Fe₃Ni₁₃ (P4/mmm)
functional: r2SCAN
net spin moment: 1.2 Bohr magnetons per atom

ZnGeO₃ ilmenite
functional: PBEsol
net spin moment: 0.0 Bohr magnetons per atom

BiCuW₂O₈ (P1̄)
functional: r²SCAN+rVV10
net spin moment: 0.0 Bohr magnetons per atom

Li₂MnV(PO₄)₂ (P2₁/m)
functional: r2SCAN
net spin moment: 0.0 Bohr magnetons per atom